compound  space group  case  theory  remark  lowest plasmon energy for the most conductive or the average polarisation [eV]
MgHf2N3  Pnma  -  r2SCAN, for the best-conducting or the mean polarisation  -  2.38
Fe5Ni3  P4/mmm  -  r2SCAN, for the best-conducting or the mean polarisation  above a zero of ε1 at 1.35 eV that is too damped to count  12.07
ordered ScSe0.8S0.2  I4/m  -  r2SCAN, for the best-conducting or the mean polarisation  -  2.30
HoTaC2  R-3m  wavelength: 633, thickness: 10  PBEsol, for the best-conducting or the mean polarisation  above a zero of ε1 at 0.98 eV that is too damped to count  19.82
YMn4Ga4Al4  I4/mmm  -  r2SCAN, for the best-conducting or the mean polarisation  above a zero of ε1 at 1.83 eV that is too damped to count  16.08
Th2SeI2  R-3m  -  r2SCAN, for the best-conducting or the mean polarisation  above a zero of ε1 at 2.01 eV that is too damped to count  15.87
LaCoSiN  P4/nmm  -  r2SCAN, for the best-conducting or the mean polarisation  above a zero of ε1 at 1.08 eV that is too damped to count  14.55
half-Heusler MgPtSb  -  wavelength: 633, thickness: 10  PBEsol, for the best-conducting or the mean polarisation  above a zero of ε1 at 2.01 eV that is too damped to count  14.83
Hf3TaRu4  P4/mmm  -  r2SCAN, for the best-conducting or the mean polarisation  above a zero of ε1 at 1.18 eV that is too damped to count  15.72
NbSe5  Cmcm  -  r2SCAN+D4, for the best-conducting or the mean polarisation  above a zero of ε1 at 2.26 eV that is too damped to count  7.58
AlB2-type MgB2  P6/mmm  wavelength: 633, thickness: 10  PBEsol, for the best-conducting or the mean polarisation  above a zero of ε1 at 3.24 eV that is too damped to count  19.31
HfZrTi2As2  I4mm  -  r2SCAN, for the best-conducting or the mean polarisation  above a zero of ε1 at 1.26 eV that is too damped to count  19.15